| crystal | case | functional | remark | result |
|---|---|---|---|---|
| hydroxylated rutile SnO2(110), with 4.7 terminal OH and 4.7 bridging OH per nm² | reaction O-H* + AlMe3 → O-AlMe2* + CH4 (first ligand exchange), 1.29 nm² cell | HSE06-D3(BJ)//r²SCAN+rVV10 | not checked against measurements; other bonds change too; sensitive to the slab's thickness | E<sub>ads</sub> before reaction (negative = bound) -1.41 eV; reaction energy after desorption of the gaseous product, relative to the separated reactants -2.98 eV; reaction energy ΔE, separated reactants → adsorbed products (before desorption) -3.20 eV; ΔE<sub>des</sub> of the gaseous product 0.22 eV |
| low-cristobalite SiO<sub>2</sub>(101) carrying 4.9 single (Q³) SiOH groups per 100 Å² | reaction O-H* + AlMe2Cl → O-AlMe2* + HCl (first ligand exchange), cell area 1.63 nm² | r²SCAN+rVV10 | not checked against measurements | adsorption energy E<sub>ads</sub> of the reactant (negative = exothermic) -1.47 eV; ΔE from infinitely separated reactants to infinitely separated products -0.79 eV; ΔE (separated reactants → adsorbed products, before desorption) -1.26 eV; energy required to desorb the gaseous product 0.47 eV |
| Ge(110) surface with each topmost Ge atom bonded to one H atom | etch step (*Ge)(*GeH)2Ge• + BCl3(g) → (*Ge)(*GeH)2GeCl + BCl2(g) (the dangling bond taking Cl from BCl3), cell area 1.36 nm² | r²SCAN+rVV10 | not checked against measurements | adsorption energy E<sub>ads</sub> before reaction (negative = exothermic) -0.32 eV; relative energy of the separated products (separated reactants = 0) 1.22 eV |
| (10-10)-oriented LaCl<sub>3</sub> surface | ligand transfer Cl* + Hacac → acac* + HCl, which hands acac to a top La atom (originally bonded to 8 Cl), 1.96 nm² supercell | RPBE//r²SCAN+rVV10 | not checked against measurements | E<sub>ads</sub> before reaction (negative = bound) -0.14 eV; ΔE<sub>r</sub> from isolated reactants to desorbed products 0.14 eV; reaction energy before product desorption, relative to the separated reactants 0.31 eV; energy change on desorption of the gaseous product -0.17 eV |
| bare GaAs(110) slab | etch step *Ga + *AsH2 + HF(g) → *Ga-F + AsH3(g) (HF turning AsH2 into AsH3; once the site has reacted with 2 HF), cell area 1.35 nm² | rev-vdW-DF2//r²SCAN+rVV10 | not checked against measurements | adsorption energy E<sub>ads</sub> before reaction (negative = exothermic) -0.29 eV; relative energy of the separated products (separated reactants = 0) 0.28 eV; reaction energy from separated reactants to separated products at the most favorable site found -0.11 eV; energy of the adsorbed products relative to the separated reactants -0.59 eV |
| hydroxylated monoclinic HfO2(-111), with 2.3 terminal OH and 2.3 bridging OH per nm² | reaction Co(CO)3(NO) → Co(CO)2(NO)* + CO (neutral ligand's displacement), 1.31 nm² cell | RPBE//r²SCAN+rVV10 | not checked against measurements; a more strongly bound state lies off this path | E<sub>ads</sub> before reaction (negative = bound) 0.50 eV |
| clean (110) surface of InP | etch step CH3F(g) → CH3 (on 1 P) + F (on 1 In) (CH3F breaking its C-F bond), 1.47 nm² supercell | ωB97M-V//r²SCAN+rVV10 | not checked against measurements | E<sub>ads</sub> before reaction (negative = bound) -0.51 eV; reaction energy relative to the separated reactants -1.57 eV |
| hydrogen-terminated Si(110) surface with one H atom bonded to each topmost Si | reaction Si-H* + AlMe3 → Si-AlMe2* + CH4 (ligand exchange on a hydrogen-ended surface), cell area 1.25 nm² | r²SCAN+rVV10 | not checked against measurements | adsorption energy E<sub>ads</sub> of the reactant (negative = exothermic) -0.46 eV; ΔE from infinitely separated reactants to infinitely separated products -0.64 eV; ΔE (separated reactants → adsorbed products, before desorption) -0.81 eV; energy required to desorb the gaseous product 0.16 eV |